crystal	space group	case	method	remark	highest Γ-point phonon frequency [cm-1]
trigonal Li$_{3}$LaSb$_{2}$	P$\bar{3}$m1, no. 164	using the Li$_{3}$LaBi$_{2}$ cell parameters	LC-ωPBE	without LO-TO splitting	362